formula; space group; theory; ħω_p [eV]; square root of the mean-square Fermi velocity [×10⁵ m/s]; ρ0 × λ [×10⁻¹⁶ Ω m²]; lowest free-carrier plasma energy [eV]; ωp,max [eV]; product of resistivity and electron mean free path along the most favourable axis [×10⁻¹⁶ Ω m²]
AlCu₅Y₁₂; Immm; DFT (r2SCAN); 1.67; 1.88; 35.9; 1.53; 1.90; 27.6
C₃Cr₄Ge₃Ta₂; C2/c; DFT (r2SCAN); 1.71; 1.58; 29.0; 1.62; 1.89; 25.0
Mn₃Nb₂Pd; Ama2; DFT (r2SCAN); 1.28; 0.98; 32.6; 1.10; 1.36; 29.2
sudburyite (palladium antimonide); P6₃/mmc; DFT (r2SCAN); 6.96; 9.72; 10.4; 6.89; 7.08; 10.3
AgFe₂Hf₃; P4/mmm; DFT (r2SCAN); 3.67; 4.23; 16.4; 1.31; 4.40; 11.6
Mo₂PtTi₃; P4/mmm; DFT (r2SCAN); 4.90; 3.89; 8.67; 4.02; 5.28; 7.39
Cu₃InS₄; Pmn2₁; DFT (r2SCAN); 2.82; 3.18; 20.7; 2.24; 3.49; 13.5
ZrTiN; C2/m; DFT (r2SCAN); 2.98; 2.73; 16.5; 2.39; 3.40; 12.9